Simulation summary

PBE0-D3(BJ)//ωB97X-D3(BJ) gives the gas-phase dissociative electron attachment e⁻ + BMe3(NCMe) → BMe2(NCMe) + CH3⁻ (NCMe: acetonitrile) (remark: not checked against measurements) a thermochemical threshold Eth(0 K) of 2.53 eV.
PBEsol on HSE06 geometries gives a hafnium-site vacancy in HfSiO4 (hafnium(IV) silicate) in I41/amd (charge +2, spin 1, about C2 symmetry, nucleus: Si with 4 O at 1.57 to 1.72 Å, 3.37 Å from the atom with the most spin, mean of 2 alike) (remark: the state is in doubt) a spin-up minus spin-down electron count in the atom's Voronoi cell of -0.001 electrons.
scalar-relativistic r²SCAN predicts that the isolated neutral Sb–Cs diatomic system (lowest electronic state found, spin-unrestricted) has a number of excess majority-spin electrons at a distance of 1.8 Å of 0.00, a number of excess majority-spin electrons at a distance of 2 Å of 0.00, a number of excess majority-spin electrons at a distance of 2.2 Å of 0.00, a number of excess majority-spin electrons at a distance of 2.4 Å of 0.00, a number of excess majority-spin electrons at a distance of 2.6 Å of 2 and a number of excess majority-spin electrons at a distance of 2.8 Å of 2.
HSE06 on r²SCAN geometries predicts that ruthenium interstitial in amorphous Si2N2O (charge +3, Fermi level at mid-gap, mean over cells' lowest sites) (remark: not checked against measurements; a learned potential made the glass; the guest binds to a flaw of the glass in some cells) has an incorporation energy relative to an isolated Ru atom of 1.94 eV.
B3LYP-D4/C-PCM gives the second transition state in the aqueous oxidation of the Ge-Ge bond of Ge(GeH3)(OH)2-GeH3 (a cluster model of germanium) by HOCl (3 further explicit waters, etchant at 1 mol/L, multistep oxidation; at this point: Ge-O forms, Ge-Ge breaks and O-Cl breaks) a Ge–Ge distance to the leaving group of 2.594 angstrom and an imaginary frequency magnitude of 414 cm^-1.
LAK on r²SCAN geometries predicts that an O atom (bonded to 4 In at 2.09 to 2.28 Å) in amorphous In-Ga-Zn oxide (In:Ga:Zn = 10:1:1) (defect-free, quenched sample 1) (remark: such values missed their lab check; a learned potential made the glass) has a NQCC C_Q for ¹⁷O of -2.49 MHz.
DFT-r2SCAN predicts that N adatom on fcc Rh(100), one per surface cell (116 Å² surface cell) (remark: not checked against measurements) has a k∥-conserving fraction of electron reflection of 0.69 and a fraction of electrons reflected into a different band of 0.34.
DFT-r2SCAN gives an O atom (bonded to 3 Ga; 3.33 Å from the defect) at an O vacancy holding one H (charge -1; as H on metal; the missing O was bonded to 3 Ga; nearest metals Ga at 1.8 Å, Ga at 1.9 Å, Ga at 2.4 Å, Ga at 3.3 Å and Ga at 3.6 Å) in amorphous Ga2O3 (remark: such values missed their lab check; a learned potential made the glass; metals trap two of the electrons, and in HSE06 such forms are almost never as stable as charge +1) a NQCC C_Q for ¹⁷O of 6.07 MHz and a ηQ of 0.78.
scalar-relativistic MP2 predicts that an isolated pair of neutral He and Ga atoms (lowest electronic state found, relative to the separate atoms) (remark: not checked against measurements) has an E_int at R = 0.7 Å of 52.42 eV, an E_int at R = 0.8 Å of 32.39 eV, an E_int at R = 0.9 Å of 20.32 eV, an E_int at R = 1 Å of 13.02 eV, an E_int at R = 1.1 Å of 8.568 eV and an E_int at R = 1.2 Å of 5.801 eV.
r²SCAN+rVV10 gives Mg-substituted polar orthorhombic Hf0.5Zr0.5O2 with Mg on 3.12% of cation sites and 1.56% of the O sites vacant to compensate it ((111) film at +3% biaxial strain, one quasi-random Zr16Hf15MgO63 cell, uniform polarization reversal with the polar and spacer layers swapping roles) (remark: another path to the same state is lower) a volume per cation at the transition state of 36.00 Å3 and a calculated bandgap energy (at the transition state) of 4.28 eV.
r²SCAN with HSE06 band edges gives interstitial Cl in BN in F-43m (remark: a lower state may be missing; not converged with the cell's size; the host's gap may be too narrow) a (0/-1) acceptor level above the valence band of 4.63 eV and a (0/-1) acceptor level below the conduction band of 1.16 eV.
ωB97M-V//ωB97X-D3(BJ) gives gaseous InMe2(SiCl3) (name: dimethyl(trichlorosilyl)indium) a positive-ion energy change on relaxing from the neutral's geometry of -0.91 eV and an E(anion, optimized) − E(anion, neutral geometry) of -0.67 eV.